La4In3Ga (R-3m) by HSE06 -> formation energy per atom -0.63 eV/atom
LaYAg2 (Amm2) by SevenNet-0 (machine-learned potential) (remark: without LO-TO splitting) -> maximum zone-center phonon frequency (no LO-TO splitting) 115 cm⁻¹
Al4As3Sb (Pmm2) by r²SCAN -> formation energy per atom -0.51 eV/atom
Cd3S2Se (Immm) by r²SCAN -> formation energy per atom -0.68 eV/atom
MgTi5 (P-6m2), 10 GPa by EAM (force field) -> atomic volume 17.0 Å³ per atom
Pb2Ge3S2Se3 (R3m), at 0.5 GPa by r²SCAN (remark: without LO-TO splitting) -> maximum zone-center phonon frequency (no LO-TO splitting) 244 cm⁻¹
Mg2Zn2S3Te (Amm2), uniaxial strain ∥ [010]: -1.2% by HSE06 -> calculated direct gap E_g,dir 2.014 eV, strain energy per atom 0.726 meV/atom, axial stress under uniaxial loading (tensile positive) -0.827 GPa
CuZrGe (I4/mmm) by PET-OMat-S (machine-learned potential) -> elastic stiffness c44 59.28 GPa, VRH Poisson's ratio 0.263, polycrystalline longitudinal sound velocity 5.394 km s⁻¹, aggregate shear-wave velocity V_S 3.058 km s⁻¹, Debye temperature from elastic wave velocities 397.1 K
LiFeF6 (P312) by GAM -> lowest optical-branch frequency at the BZ center (negative for an imaginary mode) 103.1 cm⁻¹
AlInGa2N3As (Cm) by GGA-PBEsol -> atomic volume 14.4 Å³ per atom
Ba2AuP (R3m) by HSE06 -> calculated band gap 1.28 eV
Mo2WAl (Fm-3m) by PET-OMAD-S (machine-learned potential) -> formation energy per atom 0.03 eV/atom
La2SnSe4 (C2/m) by PET-OMAD-S (machine-learned potential) -> atomic volume 31.2 Å³ per atom
KCoS2 (R3m) by r²SCAN -> calculated density 3.669 g/cm³, mean distance to the closest neighbouring atom 2.500 Å, lattice parameter a 3.488 Å, length of lattice vector c 20.90 Å, avg. NN distance at the S site (3 neighbors) 2.310 Å
Rb2PdF3Cl (Amm2) by HSE06 -> lowest optical-branch frequency at the BZ center (negative for an imaginary mode) 57.73 cm⁻¹
NaLiSrSiO4 (I-4), -1% biaxial strain in the (001) plane by CHGNet 0.3.0+D3(BJ) (machine-learned potential) -> atomic volume 11.8 Å³ per atom
RuSn2 (I4/mcm), biaxially strained by +2% in the (110) plane, cell otherwise fixed by HSE06 -> calculated band gap 0.00 eV
BaAgO4 (P-1) by LDA -> atomic volume 14.8 Å³ per atom
TiIn3 (I4/mmm) by GGA-PBEsol (remark: without LO-TO splitting) -> maximum zone-center phonon frequency (no LO-TO splitting) 196 cm⁻¹
Co2MoSi3 (P-4m2) by r²SCAN -> atomic volume 13.3 Å³ per atom
Ba4Ge3O10 (I4/mmm), under uniaxial strain of +1.5% in the [110] direction, other dimensions fixed by rigid-ion Morse (force field) (remark: without LO-TO splitting) -> maximum zone-center phonon frequency (no LO-TO splitting) 710 cm⁻¹
Ta4Pd (Fmmm) by EAM (force field) (remark: doubtful: it relaxed to a cell whose proportions differ from the given one's by over 8%) -> atomic volume 17.7 Å³ per atom
Be2PbSiP4 (I-4) by GGA-PBEsol -> atomic volume 18.4 Å³ per atom
H5NBr2 (Imm2), 4 GPa by HSE06+D3 (remark: without LO-TO splitting) -> maximum zone-center phonon frequency (no LO-TO splitting) 3292 cm⁻¹
gallium(III) arsenide (P42/mnm), +3.6% (001) biaxial strain by evGW0@r2SCAN -> calculated direct gap E_g,dir 0.968 eV [lab value: unstrained GaAs (cubic, F-43m): band gap 1.42 eV (direct)]
Ga3AlPN3 (Pm) by r²SCAN -> atomic volume 13.1 Å³ per atom
Pt3SSe2Te3 (P3m1), uniaxial strain ∥ [1-100]: +2% by r2SCAN+rVV10 -> calculated band gap 0.00 eV
La4SeS3Po2 (Cm) by r²SCAN -> formation energy per atom -2.22 eV/atom
Zn3SO2 (Pm) by GGA-PBEsol -> highest zone-center phonon frequency of the computed cell 521.3 cm⁻¹, ΔH_mix relative to ZnO (R3m) and ZnS (R3m) 92.84 meV/atom
Hg4SeTe3 (R-3m) by GGA-PBEsol -> atomic volume 26.0 Å³ per atom
MgY2SiN4 (I-42m) by GGA-PBEsol -> formation energy per atom -1.23 eV/atom
CaScCu2Ga2 (P-3m1) by HSE06 (remark: without LO-TO splitting) -> maximum zone-center phonon frequency (no LO-TO splitting) 244 cm⁻¹